{"formula": "TaNbN2", "sg": "Pm, no. 6", "case": "(001)-plane biaxial strain: -2%", "xc": "PET-OMAD-S (machine-learned potential)", "strain-induced change in total energy [meV per atom]": 18.68, "average in-plane normal stress (+ tensile, − compressive) [GPa]": -14.57}